With r2SCAN-L, we obtain for La2Y2Zn3Ga (space group R3m, #160) (remark: doubtful: it includes the strain energy of another functional's geometry) an E_mix (ref. La4Zn3Ga and Y4Zn3Ga, both R-3m) of 20.97 meV/atom.